First-principles data

formula & symmetry & system & functional & remark & result & lab value \\
\hline
vacancy-ordered double perovskite Rb2SeBr6 & Fm-3m & at 4 GPa & PBEsol & doubtful & harmonic mean of the directional hole effective masses 0.764 m0 & - \\
Nb2Ir2GaBi & I-42d, #122 & - & vdW-DF2 & - & harmonic mean of the directional hole effective masses 0.527 m0 & - \\
silica (SiO2) & P2_1, #4 & [100]–[010] shear strain: +1.5% & MS0 & - & harmonic mean of the directional hole effective masses 2.771 m0; ΔE vs. the undeformed cell 0.312 meV/atom; shear stress 0.423 GPa & - \\
C4H8N3O4As & P1, #1 & at the lattice parameters of C4H8N3O4P & TASK & doubtful & harmonic mean of the directional hole effective masses 5.468 m0 & - \\
In2TaNbO8 & P2, #3 & - & PBEsol & - & harmonic mean of the directional hole effective masses 1.959 m0 & - \\
MgCd3STe3 & R3m, #160 & - & PBEsol & - & harmonic mean of the directional hole effective masses 0.184 m0; polycrystalline shear modulus in the Voigt-Reuss-Hill approximation 13.62 GPa; Hill-averaged Young's modulus 36.96 GPa; elastic stiffness constant C11 65.25 GPa; elastic stiffness constant C12 32.99 GPa & - \\
SbGaO3 & Pm-3m, #221 & - & mBJ & doubtful & harmonic mean of the directional hole effective masses 0.442 m0 & - \\
Al2GaPAs2 & Imm2, #44 & [100]–[001] shear strain: +6.75% & PBEsol & - & harmonic mean of the directional hole effective masses 0.228 m0; ΔE vs. the undeformed cell 17.26 meV/atom; shear stress 3.725 GPa & - \\
Na6AsPS8 & Pm, #6 & uniaxially strained by -1% along [001] & PBEsol & doubtful & harmonic mean of the directional hole effective masses 3.799 m0 & - \\
YAlCl6 & C2 & +2% biaxial strain in the (001) plane, other dimensions held & rev-vdW-DF2 & doubtful & harmonic mean of the directional hole effective masses 1.742 m0 & - \\
cinnabar-type mercuric oxide & - & - & TASK & doubtful & harmonic mean of the directional hole effective masses 2.038 m0 & - \\
germanium dioxide (GeO2) & P2_1, #4 & - & LDA & doubtful & harmonic mean of the directional hole effective masses 3.073 m0 & - \\
BaSrYVO6 & I-4, #82 & at the lattice parameters of BaSrYTaO6 & PBEsol & doubtful & harmonic mean of the directional hole effective masses 2.120 m0 & - \\
Sr2MgAsPO8 & R3m & - & r2SCAN & - & harmonic mean of the directional hole effective masses 5.013 m0; 50th-percentile optical transition energy 11.64 eV & - \\
C14H12F12I2N2 & P-1, #2 & - & HISS & doubtful & harmonic mean of the directional hole effective masses 6.358 m0 & - \\
Mg3Cd2HgTe6 & Cm, #8 & +3% uniaxial deformation along [100], cell otherwise fixed & PBEsol & - & harmonic mean of the directional hole effective masses 0.261 m0; ΔE vs. the undeformed cell 5.164 meV/atom; tension-positive uniaxial stress 1.672 GPa & - \\
C6H2F4O2 & P2_1/c, #14 & (010)-plane biaxial strain: +3%, cell clamped out of plane & HSE06+D3(BJ) & doubtful & harmonic mean of the directional hole effective masses 3.426 m0 & - \\
SrLuF5 & Immm, #71 & at the lattice parameters of SrScF5 & PBEsol & doubtful & harmonic mean of the directional hole effective masses 3.179 m0 & - \\
Ga7AlS8 & P3m1, #156 & biaxially strained by +1% in the (0001) plane & r2SCAN+D3(BJ) & - & harmonic mean of the directional hole effective masses 0.605 m0; ΔE vs. the undeformed cell 1.985 meV/atom; average of the two in-plane principal stresses (tension taken as positive) 1.452 GPa & - \\
lead sulfide (PbS) & P6_3mc, #186 & biaxially strained by +2% in the (0001) plane & GLLB-SC & - & harmonic mean of the directional hole effective masses 0.622 m0 & unstrained PbS (halite, Fm-3m): hole mass 0.1 m_e (density-of-states) \\
Pb3MgS4 & P4/mmm, #123 & biaxially strained by +3% in the (001) plane & PBEsol & doubtful: the gap is so narrow that the bands may be inverted & harmonic mean of the directional hole effective masses 0.112 m0 & - \\
GeBi2Te4 & R-3m & +2% biaxial strain in the (10-10) plane, other dimensions held & rVV10 & - & harmonic mean of the directional hole effective masses 0.174 m0; ΔE vs. the undeformed cell 6.327 meV/atom; average of the two in-plane principal stresses (tension taken as positive) 1.381 GPa & - \\
BaAl2ZrO6 & P2_1/c, #14 & - & PBEsol & - & harmonic mean of the directional hole effective masses 1.410 m0 & - \\
SnBr2I2 & C2/c & at 1.5 GPa & rev-vdW-DF2 & doubtful & harmonic mean of the directional hole effective masses 0.617 m0 & - \\